First-principles data

hexagonal Gd2O3 (space group P-3m1), +0.5% biaxial strain in the (10-10) plane / r2SCAN / calculated band gap: 4.1 eV; vs observed: unstrained Gd2O3 (bixbyite, Ia-3): band gap 5.3 eV
In3Ga4Sb4As3 (space group R3m), +2.4% biaxial strain parallel to (0001) / r2SCAN / calculated band gap: 0.0 eV